{"compound": "acetylacetone (enol) adsorbed on bare θ-TaN(0001), ending in Ta", "system": "molecular adsorbate, areal density 1.12 nm⁻²", "method": "vdW-DF2", "remark": "the same calculation in r2SCAN+rVV10 missed its lab check; the surface is metastable, as it has a lower form", "E_ads (negative for stable adsorption) [eV]": -2.64}
{"compound": "interstitial Co inside the layer in free-standing monolayer 2H-MoTe2", "method": "HSE", "remark": "not checked against measurements", "binding energy of the free neutral atom to the sheet (positive if bound) [eV]": 1.79}
{"compound": "Mo3Si", "space_group": "Pm-3n", "system": "free-standing 0.43 nm thick (100) film, 3 atomic layers, both faces Mo/Si-terminated, 300 K, current along the less conductive in-plane <100> axis, by projection on atomic spheres", "method": "r²SCAN", "remark": "magnetic here, unlike the bulk, perhaps spuriously", "relative contribution of atomic layer 1 from the top (molybdenum and silicon) to the ballistic conductance [%]": 43.6, "relative contribution of atomic layer 2 from the top (molybdenum) to the ballistic conductance [%]": 15.3, "relative contribution of atomic layer 3 from the top (molybdenum and silicon) to the ballistic conductance [%]": 41.1}
{"compound": "the gas-phase reaction Ta(NEt)Me3 → Ta(NEt)Me2 + Me", "method": "a collision-limit estimate on ωB97M-V//PBE0-D3(BJ)", "remark": "not checked against measurements", "log10 of an upper bound on the high-pressure rate constant in s⁻¹ at 200 °C": -19.7, "log10 of an upper bound on the high-pressure rate constant in s⁻¹ at 300 °C": -13.1, "log10 of an upper bound on the high-pressure rate constant in s⁻¹ at 400 °C": -8.5}
{"compound": "TiSi", "space_group": "Pnma, No. 62", "system": "free-standing 0.48 nm diameter [001] nanowire, Ti3Si3 per period, 6 atoms in total", "method": "r²SCAN", "remark": "partly reconstructed from the ideal cut; magnetic here, unlike the bulk, perhaps spuriously; functionals differ widely on its moments", "max. site magnetic moment [μB]": 0.86, "lowest site magnetic moment (largest moment taken as positive) [μB]": -0.32, "sum of local magnetic moments per 6-atom cell [μB]": 1.04}
{"compound": "H-terminated Si(110)", "system": "reaction GaCH3(g) + H* → GaH(CH3)* (insertion in a surface bond) at a surface Si atom, computational cell spanning 1.25 nm^2", "method": "transition-state theory on r2SCAN+rVV10", "remark": "not checked against measurements", "log10(k_f/s⁻¹) at 800 °C starting from the adsorbed pre-reaction complex": 9.9}
{"compound": "cubic GaP", "system": "interstitial H (H_{i}), defects of charge -1, ignoring scattering from mobile carriers", "method": "PBEsol (partly with r2SCAN force constants) + T-matrix and Boltzmann transport", "remark": "the same calculation in r2SCAN missed its lab check on dopants that give free carriers; the defect's scattering is probably a little low; may not be converged in the phonon mesh", "critical defect concentration for a 10% drop in κ_L at room temperature [cm⁻³]": 1.4e+18, "critical defect concentration for a 50% drop in κ_L at room temperature [cm⁻³]": 3.8e+19}
{"compound": "amorphous Ga2O3", "system": "O atom (bonded to 3 Ga; 2.59 Å from the defect) at an O vacancy (charge +2; the missing O was bonded to 3 Ga; nearest metals Ga at 2.3 Å, Ga at 2.4 Å, Ga at 2.7 Å, Ga at 3.0 Å and Ga at 3.3 Å)", "method": "HSE06 on r2SCAN geometries", "remark": "such values missed their lab check; a learned potential made the glass", "¹⁷O C_Q [MHz]": 5.29}